Computed values

Formula & Symmetry & Functional & Remark & Energy of mixing from Ti2Co2Cu and Nb2Co2Cu in the P4/mbm structure [meV/atom] \\
\hline
Co$_4$Cu$_2$Nb$_3$Ti & #38 & r²SCAN & doubtful: the cell and its end members may not have kept one structure & 7.964 \\